DFT results

* polar Pca2₁ ZrO2 containing La on 6.25% of cation sites together with compensating O-site vacancies on 1.56% of O sites, stress-free, single Zr30La2O63 special quasirandom structure, collective polarization reversal through the Pbcm intermediate with oxygen crossing the cation planes: r2SCAN+rVV10 mean anion displacement between the two polarization states, relative to the cations 0.708 Å, path-averaged Z* per anion -2.02 e
* amorphous In-Ga-Zn-O (In:Ga:Zn = 4:1:1), Zn atom (bonded to 5 O; to 4 O without the defect; 3.11 Å from the defect) at interstitial H (charge -1; as H on metal; nearest metals In at 1.8 Å, In at 1.9 Å, Zn at 3.1 Å, In at 3.3 Å and Ga at 3.3 Å): DFT-r2SCAN (remark: not checked against measurements; a learned potential made the glass; usually not the lowest form at this charge; without the cell's charged background, about 0.2 eV higher per unit of positive charge; with the core hole its sign may differ) Zn 1s BE shift (initial state only) vs. mean Zn BE of the defect-free film -0.13 eV, initial-state Zn 1s core-level shift (CLS) from the same atom's binding energy in the pristine structure -0.30 eV
* bare Ru(0001), surface Ru atom (bonded to H and 9 Ru; level with the adsorbate-free surface's top heavy atom; one of 3 alike) beside adsorbed atomic H, coverage 0.99 per nm²: r2SCAN ΔSCF on r2SCAN+rVV10 geometries Ru 3d5/2 core-electron binding energy (CEBE) from EF on a scale anchored to one measured line 279.68 eV, Ru 3d5/2 chemical shift referenced to the substrate's own Ru 3d5/2 line -0.31 eV, Ru 3d5/2 initial-state shift vs. the substrate line -0.25 eV, final-state contribution to the Ru 3d5/2 core-level shift relative to the substrate peak -0.06 eV
* amorphous In-Ga-Zn oxide (In:Ga:Zn = 1:3:6), In atom (neighbours O at 2.07, 2.13, 2.23, 2.25, 2.26 and 2.27 Å; nearest metal Ga at 3.06 Å; 4.51 Å from the defect) at an O vacancy (charge +1; the missing O was bonded to 1 Ga and 3 Zn; nearest metals Ga at 1.8 Å, Zn at 1.9 Å, Zn at 2.1 Å, Zn at 2.6 Å and Ga at 3.1 Å): HSE06 on r2SCAN geometries (remark: not checked against measurements; a learned potential made the glass; this method's Ga and In couplings were 30 to 70% too small in two measured radicals; the isotropic part lacks core polarization; this form is never the stable one in HSE06) isotropic hyperfine parameter a for In-115 101 MHz, ¹¹⁵In hyperfine interaction along the principal axis of weakest coupling 97.0 MHz, intermediate-magnitude principal value of the ¹¹⁵In hyperfine tensor 97.0 MHz, principal value of A(¹¹⁵In) with the largest magnitude 108 MHz
* gas-phase silylation reaction Al(CH3)2Cl + Si2H6 → Al(SiH3)(CH3)Cl + SiH3CH3: transition-state theory with Eckart tunneling on PBE0-D3(BJ)//ωB97X-D3(BJ) (remark: not checked against measurements) log10 k at 100 °C (high-pressure limit, k in cm³ molecule⁻¹ s⁻¹) -32.5, log10 k at 200 °C (high-pressure limit, k in cm³ molecule⁻¹ s⁻¹) -28.9, log10 k at 300 °C (high-pressure limit, k in cm³ molecule⁻¹ s⁻¹) -26.5, log10 k at 400 °C (high-pressure limit, k in cm³ molecule⁻¹ s⁻¹) -24.7
* gas-phase reaction Rh(iPr-amd)(C2H4)2 + NH3 → Rh(NH2)(C2H4)2 + HiPr-amd, iPr-amd: N,N'-diisopropylacetamidinato: ωB97M(2)//PBE0-D3(BJ) (remark: not checked against measurements) reaction enthalpy ΔHr at T = 298 K 138.0 kJ/mol
* SiC (space group P6_3mc), 4H structure, tensile strain applied along [0001], other strain components free to relax: DFT-r2SCAN strain perpendicular to both the pulling direction and [2-1-10] at 1% axial extension -0.1 %, strain perpendicular to both the pulling direction and [2-1-10] at 2.5% axial extension -0.2 %, strain perpendicular to both the pulling direction and [2-1-10] at 5% axial extension -0.3 %, strain perpendicular to both the pulling direction and [2-1-10] at 7.5% axial extension -0.4 %, strain perpendicular to both the pulling direction and [2-1-10] at 10% axial extension -0.4 %, strain perpendicular to both the pulling direction and [2-1-10] at 12.5% axial extension -0.4 %
* F on O's site in amorphous In2O3, at an O site originally bonded to In at 2.13 Å, In at 2.14 Å, In at 2.31 Å, In at 2.34 Å: DD-PBE0 (remark: a learned potential made the glass; not checked against measurements; one site in one model; the ion has left its site, so it's more like an interstitial near a neutral vacancy) transition level ε(−/+) measured down from the CBM -0.27 eV
* the reaction TiBr4(g) + 6 SiHCl3(g) → TiSi2(s) + 4 SiCl4(g) + 4 HBr(g) + 2 HCl(g): RPBE//rev-vdW-DF2 (remark: this method missed its lab check, putting depositions too far uphill) ZPE-uncorrected reaction energy (electronic energies only) 5.04 eV, Gibbs reaction energy at 200 °C, all gases at 1 bar each 3.46 eV, Gibbs reaction energy at 300 °C, all gases at 1 bar each 3.17 eV, Gibbs reaction energy at 400 °C, all gases at 1 bar each 2.88 eV
* dissociative electron capture by FeI yielding Fe⁻ + I in the gas phase: r2SCAN-D4//ωB97X-D3(BJ) (remark: not checked against measurements; includes a large, rough spin-orbit shift; a ground state's spin is unsure) thermochemical threshold Eth(0 K) 2.12 eV
* gas-phase reaction Mo(CO)5 + SiH3NHSiH3 → MoH(N(SiH3)2)(CO)5, second reactant: a molecular model of an imide bridge; surface modeled: silicon nitride: r2SCAN-D4//ωB97X-D3(BJ) (remark: not checked against measurements) ΔH‡(298 K) relative to separated reactants on the singlet surface 78.2 kJ/mol
* chlorine-terminated germanium (111) with one Ge-Cl bond per top-layer atom, etch step (*Ge)3GeCl + HF(g) → (*Ge)2GeClF + *GeH (HF breaking the Ge-Ge back bond), 1.25 nm² supercell: HSE06-D3(BJ)//r2SCAN+rVV10 with a ωB97M-V cluster correction (remark: not checked against measurements) adsorption energy ΔE_ads of the unreacted species (more negative = more strongly bound) -0.13 eV, E_rxn (product minus isolated reactants) 0.99 eV
* Ni(TMEDA)Cl2* conversion to Ni(TMEDA)Cl* by reaction with Al(C2H5)3* (by-product Al(C2H5)3Cl*) on the Al/Ni-terminated NiAl(110) slab, tmeda: tetramethylethylenediamine: r2SCAN+rVV10//rev-vdW-DF2 (remark: the same calculation in rev-vdW-DF2 missed its lab check; only an estimate, as no saddle converged; further bonds break past the saddle) activation barrier with respect to the separately adsorbed reactants 0.60 eV
* amorphous In-Ga-Zn-O (In:Ga:Zn = 3:2:1), Ga atom (bonded to 4 O; 3.95 Å from the defect) at interstitial H (charge -1; as a hydroxyl; nearest metals Zn at 2.5 Å, Ga at 2.5 Å, In at 2.7 Å, In at 2.8 Å and Ga at 3.0 Å): DFT-r2SCAN (remark: such values missed their lab check; a learned potential made the glass; metals trap two of the electrons, and in HSE06 such forms are almost never as stable as charge +1) quadrupole interaction constant C_Q of the ⁷¹Ga nucleus -8.8 MHz, quadrupole asymmetry parameter η 0.78
* the transition state of the gas-phase abstraction Rh(Me-amd)(CO)2 + H → Rh(CH3NC(CH3)NCH2)(CO)2 + H2, doublet path; Me-amd: N,N'-dimethylacetamidinate: ωB97X-D3(BJ) magnitude of ν_imag 1252 cm⁻¹, Hirshfeld group charge Q of the atoms originating from the first reactant 0.06 e, fragment spin population of reactant 1 0.48
* BN_ads → B_ads + N_ads on the (211) surface of rhodium: optB88-vdW//rev-vdW-DF2 (remark: not checked against measurements) surface reaction energy ΔE, each adsorbate in its own cell 0.11 eV